Crystal	Symmetry	System	Functional	Minimum Sr–Te interatomic distance in charge state -1 [Å]	Magnitude of the Sr displacement from its lattice site for defect charge -1 [Å]
BiSbTe3	P2/m	Sr_Bi, alloy with ordered site occupancies	DFT-HSE06	3.23	0.02